Calculated properties

At the transition-state theory on r²SCAN+rVV10 (no better than guessing on published processes) level, the initial uptake of (diisopropylamino)silane with no inhibitor on bare W(110) versus amorphous SiO2 with 4.1 OH per nm² (precursor at 10 Pa) (remark: this method missed its lab check on sticking probabilities; first steps on ideal surfaces, not a film's selectivity; one patch of a glass that a learned potential made; the reference surface relaxed to a lower form; the slab has a lower form; this approach missed its lab check on selectivity; uptake on W(110) may be too high) shows a log10(R_W(110)/R_SiO₂) for uptake at 150 °C of 0.0, a log10(R_W(110)/R_SiO₂) for uptake at 250 °C of 0.4 and a log10(R_W(110)/R_SiO₂) for uptake at 350 °C of 1.2.